{"compound": "BaSrHf2O6", "space_group": "Cmcm", "method": "r2SCAN", "mass per unit volume [g/cm3]": 7.95, "energy relative to competing phases [meV/atom]": 14, "E_coh [eV atom⁻¹]": 7.00}
{"compound": "TiRhAs", "space_group": "Pnma", "method": "r2SCAN", "magnetic moment per atom [Bohr magnetons per atom]": 0.0}